rVV10 predicts that monoclinic C8H7Cl4N2O2 in No. 11 (under 4.5 GPa pressure) has a lowest optical phonon at the zone centre (negative if imaginary) of 49.47 cm⁻¹. r²SCAN predicts that MgCd4S3Se2 in R3m has a hole mass (harmonic mean over directions) of 0.449 m_e. MS-PBEl gives hexagonal Ta2VFe3 in No. 194 (remark: doubtful) a net moment of 0.7 μB per atom. r²SCAN+D3(BJ)-ATM gives Zr5NbC5 in C2/m (+1.5% uniaxial strain along [001]) a volume of 14 Å³ per atom. r²SCAN predicts that tetragonal GdPd2P2 in No. 139 (keeping the GdNi2P2 lattice) has a density of states within about 0.2 eV of the Fermi level of 0.236 states/eV per atom, a spin polarisation near the Fermi level of 0.22 % and a largest spin moment on one atom of 6.763 μB. HSE gives Ta4Au in I4/m a density of states within about 0.2 eV of the Fermi level of 0.688 states/eV per atom. r²SCAN predicts that orthorhombic Zr3Ni4Ge4 in No. 71 (biaxially strained by +2.4% in the (001) plane) has a lattice constant a of 4.012 Å, a lattice constant b of 6.656 Å, a lattice constant c of 12.76 Å, a density of 7.789 g/cm³, a mean distance to the nearest neighbour of 2.498 Å and a shortest distance from Ge to its first shell of neighbours of 2.383 Å. GGA-PBEsol predicts that orthorhombic Ti2OF5 in No. 44 has a net moment of 0.1 μB per atom.